Calculated properties

[r2SCAN+rVV10] one Ti atom on free-standing pristine graphene, at 6% biaxial tension, where the adatom comes to rest (remark: this method missed its lab check): vertical distance from the sheet midplane = 1.69 Å
[r2SCAN+rVV10] one Au adatom on free-standing graphene with a V2(H)4 divacancy, i.e. one H bonded to each of the 4 rim atoms, transition-state structure for through-plane migration across the sheet: vertical distance from the sheet midplane = 1.00 Å, atoms-in-molecules (AIM) charge on Au = 0.25 e, Hirshfeld magnetic moment of Au = 0.10 Bohr magnetons, net magnetic moment (spin) = 1 Bohr magnetons, r_min(Au–C) = 2.06 Å, ΔE_def(sheet) = 3.97 eV
[r2SCAN+rVV10] Sb adatom on a free-standing 1H-WS2 monolayer with a V_S2 column vacancy (top and bottom S of the same column missing), transition-state structure for through-plane migration across the sheet: vertical distance from the sheet midplane = 0.00 Å, atoms-in-molecules (AIM) charge on Sb = -0.16 e, Hirshfeld magnetic moment of Sb = 0.01 Bohr magnetons, net magnetic moment (spin) = 1 Bohr magnetons, r_min(Sb–W) = 2.50 Å, ΔE_def(sheet) = 6.52 eV
[r2SCAN+rVV10] one Rh atom on free-standing pristine graphene, at the transition state for passing through: vertical distance from the sheet midplane = 0.47 Å, atoms-in-molecules (AIM) charge on Rh = 0.64 e, Hirshfeld magnetic moment of Rh = 0.94 Bohr magnetons, net magnetic moment (spin) = 3 Bohr magnetons, r_min(Rh–C) = 1.92 Å, ΔE_def(sheet) = 13.61 eV
[r2SCAN+rVV10] one Bi atom adsorbed on freestanding graphene with an SW defect, where the adatom comes to rest (remark: this method missed its lab check): vertical distance from the sheet midplane = 2.53 Å
[r2SCAN+rVV10] single Au atom on free-standing monolayer 1H-MoSe2 with a single Mo vacancy, where the adatom comes to rest (remark: this method missed its lab check): vertical distance from the sheet midplane = 0.13 Å
[r2SCAN+rVV10] one Mo atom on free-standing graphene with a single C vacancy, at 4% biaxial tension, at the transition state for passing through: vertical distance from the sheet midplane = 0.00 Å, atoms-in-molecules (AIM) charge on Mo = 1.23 e, Hirshfeld magnetic moment of Mo = 1.82 Bohr magnetons, net magnetic moment (spin) = 2 Bohr magnetons, r_min(Mo–C) = 1.85 Å, ΔE_def(sheet) = 1.09 eV
[rev-vdW-DF2] one Nb atom on free-standing pristine monolayer 1H-TaS2, where it lands (remark: the same calculation in r2SCAN+rVV10 missed its lab check): vertical distance from the sheet midplane = 2.24 Å
[r2SCAN+rVV10] Cd adatom on a free-standing 1H-WS2 monolayer with a V_S2 column vacancy (top and bottom S of the same column missing), transition-state structure for through-plane migration across the sheet: vertical distance from the sheet midplane = 0.00 Å, atoms-in-molecules (AIM) charge on Cd = -0.04 e, Hirshfeld magnetic moment of Cd = 0.00 Bohr magnetons, net magnetic moment (spin) = 0 Bohr magnetons, r_min(Cd–W) = 2.51 Å, ΔE_def(sheet) = 6.08 eV
[r2SCAN+rVV10] Ir adatom on a free-standing 1H-WSe2 monolayer with two neighbouring V_Se2 column vacancies, top and bottom Se missing in each, where the adatom comes to rest (remark: this method missed its lab check): vertical distance from the sheet midplane = 1.14 Å
[r2SCAN+rVV10] single Sr atom on freestanding monolayer h-BN with one B vacancy, transition-state structure for through-plane migration across the sheet: vertical distance from the sheet midplane = 0.14 Å, atoms-in-molecules (AIM) charge on Sr = 1.49 e, Hirshfeld magnetic moment of Sr = 0.08 Bohr magnetons, net magnetic moment (spin) = 1 Bohr magnetons, r_min(Sr–N) = 2.16 Å, r_min(Sr–B) = 2.60 Å
[r2SCAN+rVV10] one W adatom on freestanding perfect 1H-WSe2 monolayer with the in-plane lattice expanded by 2% biaxially, transition-state structure for through-plane migration across the sheet (remark: the top is a crossing of two electronic states): vertical distance from the sheet midplane = 2.87 Å, atoms-in-molecules (AIM) charge on W = 0.62 e, Hirshfeld magnetic moment of W = 2.98 Bohr magnetons, net magnetic moment (spin) = 4 Bohr magnetons, r_min(W–Se) = 2.40 Å, shortest W-W distance = 2.86 Å
[r2SCAN+rVV10] one Ag atom on free-standing monolayer h-BN with a single B vacancy, at 2% biaxial tension, where it lands (remark: this method missed its lab check): vertical distance from the sheet midplane = 1.35 Å
[r2SCAN+rVV10] one cesium atom on a free-standing graphene sheet with a 21.8° tilt boundary of 5- and 7-membered carbon rings, transition-state structure for through-plane migration across the sheet: vertical distance from the sheet midplane = 0.02 Å, atoms-in-molecules (AIM) charge on Cs = 0.83 e, r_min(Cs–C) = 2.45 Å, ΔE_def(sheet) = 14.22 eV
[r2SCAN+rVV10] one cesium atom on an unsupported, defect-free monolayer of 1H-WS2, transition-state structure for through-plane migration across the sheet: vertical distance from the sheet midplane = 0.00 Å, atoms-in-molecules (AIM) charge on Cs = 0.55 e, Hirshfeld magnetic moment of Cs = 0.10 Bohr magnetons, net magnetic moment (spin) = 1 Bohr magnetons, r_min(Cs–W) = 2.43 Å, r_min(Cs–S) = 2.70 Å
[r2SCAN+rVV10] one Ir atom on free-standing pristine monolayer 1T-TiS2, at its deepest site: vertical distance from the sheet midplane = 1.55 Å, atoms-in-molecules (AIM) charge on Ir = 0.07 e, r_min(Ir–S) = 2.29 Å, r_min(Ir–Ti) = 2.39 Å
[r2SCAN+rVV10] one Cu atom on free-standing graphene with a single C vacancy, at the transition state for passing through: vertical distance from the sheet midplane = 0.00 Å, atoms-in-molecules (AIM) charge on Cu = 0.70 e, Hirshfeld magnetic moment of Cu = 0.06 Bohr magnetons, net magnetic moment (spin) = 1 Bohr magnetons, r_min(Cu–C) = 1.72 Å, ΔE_def(sheet) = 1.81 eV
[r2SCAN+rVV10] single Cu atom on free-standing 1H-MoS2 monolayer with a double O_S substitution at one S column, transition-state structure for through-plane migration across the sheet: vertical distance from the sheet midplane = 0.00 Å, atoms-in-molecules (AIM) charge on Cu = 0.28 e, Hirshfeld magnetic moment of Cu = 0.07 Bohr magnetons, net magnetic moment (spin) = 1 Bohr magnetons, r_min(Cu–S) = 2.19 Å, r_min(Cu–Mo) = 2.36 Å
[r2SCAN+rVV10] one Sb atom on free-standing graphene with a trivacancy, transition-state structure for through-plane migration across the sheet: vertical distance from the sheet midplane = 0.02 Å, atoms-in-molecules (AIM) charge on Sb = 1.42 e, Hirshfeld magnetic moment of Sb = 0.05 Bohr magnetons, net magnetic moment (spin) = 1 Bohr magnetons, r_min(Sb–C) = 2.00 Å, ΔE_def(sheet) = 2.70 eV
[r2SCAN+rVV10] Pd (single atom) / free-standing 1L h-BN with tetravacancy (1 B + 3 adjacent atoms missing), where the adatom comes to rest (remark: this method missed its lab check): vertical distance from the sheet midplane = 0.01 Å
[r2SCAN+rVV10] one Ir adatom on freestanding perfect 1H-MoS2 monolayer with the in-plane lattice expanded by 4% biaxially, at the global energy minimum: vertical distance from the sheet midplane = 1.34 Å, atoms-in-molecules (AIM) charge on Ir = -0.07 e, Hirshfeld magnetic moment of Ir = 0.23 Bohr magnetons, net magnetic moment (spin) = 1 Bohr magnetons, r_min(Ir–Mo) = 2.22 Å, r_min(Ir–S) = 2.26 Å
[r2SCAN+rVV10] lone Ga atom on a substrate-free pristine GaSe single layer, where the adatom comes to rest (remark: this method missed its lab check): vertical distance from the sheet midplane = 4.38 Å
[r2SCAN+rVV10] Mo adatom on a free-standing 1H-WSe2 monolayer with two neighbouring V_Se2 column vacancies, top and bottom Se missing in each, where the adatom comes to rest (remark: this method missed its lab check): vertical distance from the sheet midplane = 1.48 Å
[r2SCAN+rVV10] single Cr atom on free-standing monolayer 1H-MoTe2 with a single Mo vacancy, transition-state structure for through-plane migration across the sheet: vertical distance from the sheet midplane = 2.14 Å, atoms-in-molecules (AIM) charge on Cr = 0.80 e, Hirshfeld magnetic moment of Cr = 3.87 Bohr magnetons, net magnetic moment (spin) = 2 Bohr magnetons, r_min(Cr–Te) = 2.54 Å, ΔE_def(sheet) = 1.12 eV